Calculated properties

crystal; space group; case; theory; remark; total magnetic moment difference (cell with one vacancy minus perfect cell) [Bohr magnetons]
LiCa₃SiS₃; #217; neutral missing S atom (v_S); r2SCAN; -; 0.00
BaCa4Te5; C2/m; neutral Te vacancy; r²SCAN+rVV10; -; 0.00
MgAl4N4; R-3m; neutral N vacancy; r2SCAN; -; 0.00
NaSr7Ge8O24; Pm-3m; neutral O vacancy; r2SCAN; -; 0.00
La₆MgAl₃AsSe₁₃; #143; neutral missing Se atom (v_Se); r2SCAN; -; 0.00
CaCu₅V₂O₁₂; #201; neutral missing O atom (Va_O); r2SCAN; -; -2
KNdTeSe; #160; neutral missing Se atom (v_Se); r²SCAN+rVV10; 4f moments left out; 1.04
Ba2PdHfO6; Fm-3m; neutral O vacancy; r²SCAN+rVV10; -; 0.00